Simulation summary

crystal & space group & experimental value & method & remark & formation energy [eV per atom] \\
\hline
C5H2BrI2N & P2_1/c, #14 & - & DFT-LDA & - & 0.04 \\
TiRh2Al5 & P2/m, #10 & - & DFT-LDA & - & -0.51 \\
Sc2In3YP6 & P3m1 & - & MACE-MPA-0 (machine-learned potential) & - & -0.67 \\
TiNbN2 & R-3m, #166 & - & RPA@r2SCAN & - & -1.42 \\
TlAgSe & P4/nmm, #129 & TlAgSe (phase not stated): formation enthalpy = -74.3 kJ/mol (298 K, EMF) & TPSS & doubtful: it includes the strain energy of another functional's geometry & -0.24 \\
NiAuPd3Ag & P-6m2 & - & DFT (PBEsol) & - & 0.15 \\
NbWAl2Rh2 & Imm2 & - & DFT (PBEsol) & - & -0.42 \\
La2PtCuAl4 & Amm2, #38 & - & DFT (r2SCAN) & - & -0.74 \\
SrTiIrGa & F-43m, #216 & - & hybrid DFT (HSE06) & - & -0.17 \\
SrHfO3 & P4mm & SrHfO3 (monoclinic): formation enthalpy = -1827 kJ/mol, or -3.787 eV/atom & SevenNet-0 (machine-learned potential) & doubtful & -3.40 \\
Li2CdSiS2Se2 & Pm & - & DFT (PBEsol) & - & -0.88 \\
MgMo5Te8 & F-43m & - & r2SCAN+SOC & - & 0.06 \\
V2Mn & P-3m1, #164 & - & RPA@PBEsol & doubtful: it includes the strain energy of another functional's geometry & -0.21 \\
Cu4GeSb3 & Pm-3m & - & DFT (PBEsol) & - & 0.20 \\
Ca2MgAg4In3 & P-4m2, #115 & - & PBEsol+D3(BJ) & doubtful: it includes the strain energy of another functional's geometry & -0.22 \\
CuSbSeTe & R-3m & - & PET-OMat-S+D3(BJ) (machine-learned potential) & - & -0.08 \\